interstitial H in amorphous In-Si oxide (In:Si = 5:1), Fermi level at the conduction band minimum, against ½H2 by HISS (remark: a learned potential made the glass; the activation energy is too high, to judge by measurements on In-Ga-Zn oxides) -> std. dev. over samples of the combined lowest formation energy and long-range migration barrier, charge +1 0.15 eV
interstitial hydrogen in amorphous indium tin zinc oxide (In:Sn:Zn = 4:1:1), Fermi energy at EC, chemical potential set by ½H2 by DFT (r2SCAN) (remark: a learned potential made the glass; the activation energy is too high, to judge by measurements on In-Ga-Zn oxides) -> std. dev. over samples of the combined lowest formation energy and long-range migration barrier, charge +1 0.11 eV